Simulation summary

Compound, Symmetry, System, Method, Remark, E_surf [J/m^2]
RhPd₅ intermetallic, #123, "(101)-oriented surface, thickness t = 10.6 Å", r²SCAN+SOC, doubtful: it includes the strain energy of another functional's geometry, 1.90
mercury zinc selenide (HgZnSe₂), #33, "(100)-oriented surface, thickness t = 3.6 Å", DFT-r2SCAN, -, 0.23
AuAgCuIn intermetallic, #156, "(112̄0)-oriented surface, thickness t = 6.0 Å", DFT-r2SCAN, -, 0.68
Cs2SnBrI3, Immm, "(100) surface, 8.6 Å film", HISS, doubtful: it includes the strain energy of another functional's geometry, 0.11
V2MnPd8, C2/m, "(100) surface, 13.2 Å film", DFT-HSE06, doubtful: it includes the strain energy of another functional's geometry, 1.65
vanadium germanide (V₅Ge), #65, "(100)-oriented surface, thickness t = 10.3 Å", DFT-r2SCAN, -, 2.55
Ag₂CdS₃SeSi(010) slab, #8, thickness t = 11.7 Å, DFT-PBEsol, -, 0.42
Sr₄In₂Ga intermetallic, #166, "(101̄1)-oriented surface, thickness t = 14.3 Å", r²SCAN+D4, -, 0.69
WNi₂ intermetallic, #191, "(101̄0)-oriented surface, thickness t = 10.5 Å", MEAM (force field), -, 7.73
zirconium nickel germanide (ZrNiGe), #186, "(112̄0)-oriented surface, thickness t = 6.1 Å", r²SCAN+rVV10, -, 2.51
rubidium lithium chloride (RbLiCl₂), #129, "(100)-oriented surface, thickness t = 11.8 Å", DFT-r2SCAN, -, 0.22
MnFe4Ni5, P4/m, "(110) surface, 15.6 Å film", PET-OMat-S (machine-learned potential), -, 2.53